crystal, functional, remark, E_act vs. separately adsorbed reactants [eV]
the reaction HF* + O* → OH* + F* on Ir(111), RPBE//rev-vdW-DF2, -, 0.36
cyclo[C(CH(CH3)2)CHCHC(CH3)(O)CHCH](ads) + O(ads) → cyclo[C(CH(CH3)2)CHCC(CH3)(O)CHCH](ads) + OH(ads) on Ru(10-15), optB88-vdW//rev-vdW-DF2, the same calculation in rev-vdW-DF2 missed its lab check; a much lower path may exist, 1.84